First-principles data

Crystal; Case; Functional; Remark; Bond length Cl-Zn (to the surface) [Å]; Hydrogen-bond length from H to its acceptor (accepted from O) [Å]; Height above the adsorbate-free surface's top heavy atom [Å]
a-InGaZnO4 (6.9 OH/nm²); "Cl atom (bonded to Zn of the surface; accepting an H bond from O) of reacted GaCl3 (split into Cl2Ga (on O) and Cl (on Zn)), adsorbate coverage of 0.86 per nm²"; r²SCAN+rVV10; "one small patch, and a learned potential made the glass; the surface is metastable, as it has a lower form; other products may be lower"; 2.28; 1.94; -1.3